DFT results

According to PET-OMat-S (machine-learned potential), Ba2F2ClI in P4mm (+0.5% uniaxial strain along [110]) has a cell volume per atom of 28.7 Å^3/atom.